{"compound": "a-HfO2 (6.7 OH/nm²)", "system": "reaction OH* + BuSH → SBu* + H2O (BuSH = butanethiol), 1.19 nm² cell", "method": "rev-vdW-DF2//r2SCAN+rVV10", "remark": "r2SCAN+rVV10 missed its lab check on barriers; one patch of a glass that a learned potential made", "surface reaction barrier starting from the adsorbed state [eV]": 0.59, "ΔE‡ relative to the separated reactants [eV]": -0.36}